Computed values

Bi2OTe2 [No. 36] / GGA-PBEsol / lowest optical phonon at the zone centre (negative if imaginary) 27.39 cm⁻¹
NiTeSe [No. 31] / MACE-MPA-0 (machine-learned potential) / lowest optical phonon at the zone centre (negative if imaginary) 60.67 cm⁻¹